Within HISS+SOC, Ga3As2Sb(110) surface [Cmc2_1] (8.1 Å film) is found to have a calculated smallest direct gap of 2.197 eV.